Computed values

| compound | theory | interfacial distance [Å] |
|---|---|---|
| Ni(001) on NaTaO3(010) (orthorhombic perovskite structure) | r²SCAN+rVV10 | 1.99 |
| HfO2(001) (tetragonal zirconia type)/Nb(110) interface | r²SCAN+rVV10 | 1.44 |
| Cr(110) on La2SiO5(−101) (X1 oxyorthosilicate structure) | r²SCAN+rVV10 | 1.47 |
| rock salt-structured LiF(001)/TiN(001) interface | r²SCAN+rVV10 | 2.22 |